First-principles data

formula; symmetry; system; measured; functional; bulk modulus [GPa]
Hf5CN4; #166; -; -; PET-OMat-S (machine-learned potential); 249
hcp Ir; #194; -; Ir (Fm-3m): bulk modulus 357 GPa; GFN1-xTB (tight binding); 210
ZrVAl6; #123; -; -; MACE-MPA-0 (machine-learned potential); 109
ZnSiO3; R32; -; ZnSiO3 (ilmenite): bulk modulus 216 GPa (K' assumed 4, static compression XRD); SevenNet-l3i5 (machine-learned potential); 202
Zn3SeTe2; #119; -; -; r²SCAN; 54
CoCuSn8; C222; -; -; SevenNet-l3i5 (machine-learned potential); 53
ZrGe2WO8; #35; -; -; MACE-MPA-0 (machine-learned potential); 180
GeSi5C6; #156; lattice parameters set to SnSi5C6 values; -; GGA-PBEsol; 171
W; #229; -; bulk modulus 311 GPa (bcc, single crystal, 300 K, adiabatic); LDA; 345
Zr3Ta3Al2C4; #156; -; -; MACE-MPA-0 (machine-learned potential); 192
Ge5C3; P-43m; -; -; GFN1-xTB (tight binding); 121
MgCd2HgS4; #8; -; -; SevenNet-l3i5+D3(BJ) (machine-learned potential); 56